First-principles data

When a single Ta adatom on free-standing pristine monolayer h-BN under 6% biaxial tensile strain is calculated with rev-vdW-DF2 on r2SCAN+rVV10 geometries (remark: not checked against measurements; assumes that the spin changes freely), the E<sub>b</sub> for penetration through the sheet, from the landing site is 1.90 eV.
When an O atom (bonded to 4 In; 3.91 Å from the defect) at an O vacancy holding two H (charge +2; as one H on metal and a hydroxyl; the missing O was bonded to 2 In and 2 Zn; nearest metals Zn at 2.2 Å, In at 2.2 Å, Zn at 2.3 Å, In at 2.6 Å and In at 2.9 Å) in amorphous In-Zn oxide (In:Zn = 2:1) is calculated with HSE06 on r2SCAN geometries (remark: such values missed their lab check; a learned potential made the glass; includes a lasting rearrangement of the glass), the C_Q(¹⁷O) is 2.63 MHz.
We ran ωB97M-V/SMD//B3LYP-D4 on the cleavage of the Ge–O bond by HF in water for the GeH<sub>2</sub>(SiH<sub>3</sub>)-OH cluster model of SiGe (plus 3 explicit H2O, etchant conc. 1 M, proceeding associatively) (remark: this method missed its lab check) and found that its zero-point energy contribution to the Gibbs free energy of activation at 25 °C is 1.2 kJ/mol.
We ran r2SCAN+rVV10 on rock salt Al0.67Sc0.33N with As on 4.17% of the anion sites (0 GPa, Al<sub>32</sub>Sc<sub>16</sub>N<sub>46</sub>As<sub>2</sub> quasirandom supercell, single configuration) and found that its Bader charge of Al (average) is 2.51 e, its Bader charge of Sc (average) is 1.89 e, its Bader charge of N (average) is -2.31 e and its Bader charge of As (average) is -2.12 e.